Nb5Se4 [I4/m], (110) slab, 20.9 Å slab
functional: r2SCAN+SOC
work function: 3.74 eV

Ag5ScY4 [P4/mmm], (101) slab, 10.3 Å slab
functional: DFT-LDA
remark: doubtful: it includes the strain energy of another functional's geometry
surface energy γ: 1.54 J/m²

Ba4SrGaAl5 [P-6m2]
functional: DFT-LDA
electronic DOS in a window of about ±0.4 eV centered on the Fermi energy: 0.654 states/eV per atom

Sc2S3 (scandium sesquisulfide) [Fddd], Co_Sc (site 2 of 2), 1 out of 16
functional: DFT (PBEsol)
ΔE_sub: 5.49 eV

CoBaF6 [R-3m]
functional: hybrid DFT (HSE06)
largest local magnetic moment (spin contribution): 3.614 Bohr magnetons

Al2Ag2STe3 [C2], Sb_S, 1 out of 6
functional: hybrid DFT (HSE06)
calculated width of the largest electronic gap close to E_F: 1.032 eV
calculated energy gap between occupied and unoccupied states: 0.714 eV
net spin magnetization integrated over the cell: 1 Bohr magnetons
largest local magnetic moment (spin contribution): 0.365 Bohr magnetons

Bi3Pt2Mg8 [Cmmm], Mg_Pt^{×}, pure-element reservoirs, 26-atom supercell
functional: DFT-LDA
remark: doubtful: it includes the strain energy of another functional's geometry
defect formation enthalpy ΔH_f: 2.85 eV

TiCoSi [P-62m], Ag substituting for Si (next to 3 Co and 6 Ti), 1 in 9
functional: DFT (r2SCAN)
ΔE_sub: 3.83 eV

Ga5PAs2Sb2 [Cm], (010) slab, 8.2 Å slab
functional: BEEF-vdW
calculated band gap E_g: 1.00 eV

Y2Se3 (yttrium sesquiselenide) [Fddd], (001) slab, 6.0 Å slab
functional: DFT-LDA
ionisation energy: 5.18 eV

Sc4C2SSe [P-6m2], (11-20) surface, 5.2 Å film
functional: hybrid DFT (HSE06)
calculated band gap E_g: 1.20 eV

Z-phase CrNbN, Se_N, 1 out of 8
functional: DFT (r2SCAN)
ΔE_sub: 4.15 eV